HSE06 on r2SCAN geometries run on a-InGaZnO₄ (cooling rate 270 K/ps), O atom (bonded to 2 Ga and 2 Zn at 1.89 to 2.08 Å), defect-free, quenched sample 8 (remark: such values missed their lab check; a learned potential made the glass) finished: quadrupole coupling C_Q of ¹⁷O = -2.52 MHz